Calculated properties

Task: estimate the r2SCAN meta-GGA result for La₂CuGa (space group P4/mmm, #123).
Answer: real permittivity ε′ at 633 nm -4.0 and imaginary dielectric function ε2(633 nm) 22

Task: estimate the r2SCAN meta-GGA result for Ca₃Ni₂Ga₄ (space group C2/m, #12).
Answer: real permittivity ε′ at 633 nm -8.2 and imaginary dielectric function ε2(633 nm) 19

Q: What does r2SCAN meta-GGA give for Ta₂FeB₂ (space group Cmmm, #65)?
A: The real permittivity ε′ at 633 nm is 3.4 and the imaginary dielectric function ε2(633 nm) is 22.

Q: What does r2SCAN meta-GGA give for MgIn₅Ga₂ (space group I4/mmm, #139)?
A: The real permittivity ε′ at 633 nm is -40 and the imaginary dielectric function ε2(633 nm) is 19.

Task: estimate the r2SCAN meta-GGA result for Ba₂CoCuN (space group P4/mmm, #123).
Answer: real permittivity ε′ at 633 nm 6.0 and imaginary dielectric function ε2(633 nm) 12

Task: estimate the r2SCAN meta-GGA result for Sc₃Rh₂Ge₄ (space group C2/m, #12).
Answer: real permittivity ε′ at 633 nm 4.3 and imaginary dielectric function ε2(633 nm) 21

Task: estimate the r2SCAN meta-GGA result for V₂P (space group Pnma, #62).
Answer: real permittivity ε′ at 633 nm -2.2 and imaginary dielectric function ε2(633 nm) 24

Task: estimate the r2SCAN meta-GGA result for SrIn₆Sn₅ (space group Immm, #71).
Answer: real permittivity ε′ at 633 nm -30 and imaginary dielectric function ε2(633 nm) 33

Q: What does r2SCAN meta-GGA give for Y₂FeCuC (space group P4/mmm, #123)?
A: The real permittivity ε′ at 633 nm is 4.8 and the imaginary dielectric function ε2(633 nm) is 16.

Task: estimate the r2SCAN meta-GGA result for Ba₂Ru₂Ge₂N (space group C2/m, #12).
Answer: real permittivity ε′ at 633 nm 1.1 and imaginary dielectric function ε2(633 nm) 12

Q: What does r2SCAN meta-GGA give for LaCo₂C₂ (space group I4/mmm, #139)?
A: The real permittivity ε′ at 633 nm is 2.5 and the imaginary dielectric function ε2(633 nm) is 19.

Q: What does r2SCAN meta-GGA give for Mg₂Pt₃Ge₂ (space group R3m, #160)?
A: The real permittivity ε′ at 633 nm is -7.5 and the imaginary dielectric function ε2(633 nm) is 16.

Q: What does r2SCAN meta-GGA give for LaY₃Ag₄ (space group P4/mmm, #123)?
A: The real permittivity ε′ at 633 nm is -4.4 and the imaginary dielectric function ε2(633 nm) is 7.4.

Q: What does r2SCAN meta-GGA give for Y₆Ir₅Al₇ (space group P6₃/mcm, #193)?
A: The real permittivity ε′ at 633 nm is 2.3 and the imaginary dielectric function ε2(633 nm) is 21.

Task: estimate the r2SCAN meta-GGA result for PdCuAuIn (space group F4̄3m, #216).
Answer: real permittivity ε′ at 633 nm -8.3 and imaginary dielectric function ε2(633 nm) 2.2

Task: estimate the r2SCAN meta-GGA result for MgZr₅Ru₄ (space group P4/mmm, #123).
Answer: real permittivity ε′ at 633 nm 0.88 and imaginary dielectric function ε2(633 nm) 24